First-principles data

MACE-MPA-0+D3(BJ) (machine-learned potential) predicts that SrPbBr₄ (strontium lead bromide) (P4/nmm) has a formation energy of -1.67 eV per atom. rev-vdW-DF2 gives Sn₃PbO₄ (tin lead oxide) (Cm) a calculated smallest direct gap of 1.525 eV. rev-vdW-DF2 predicts that MgGeTe3 (Pm) (-2.4% biaxial strain in the (001) plane) has a longest distance from Te to its first shell of neighbours of 3.107 Å and a strain normal to the (001) plane of 2.119 %. DFT-PBEsol predicts that InAlGa₂O₆ (indium aluminum gallium oxide) (R3) has a calculated band gap of 2.66 eV.